Calculated properties

CsCl4F [C2/m, No. 12]; r2SCAN+rVV10; effective mass of electrons in the [101] direction 0.22 mₑ; electron effective mass along b 28 mₑ
Bi5Al2O12 [C2/m, No. 12]; DFT-r2SCAN; magnetisation μ_0M 0.046 T; spin polarization at the Fermi level -72 %
Cs4Dy3HoSe8 [R-3m, No. 166]; r2SCAN+rVV10; energy separation ΔE to the next valence band 0.00 eV
CaLaPdPt [Amm2, No. 38]; DFT-r2SCAN; minimum palladium–platinum bond distance d_min 2.87 Å; minimum lanthanum–platinum bond distance d_min 2.99 Å; minimum calcium–palladium bond distance d_min 3.04 Å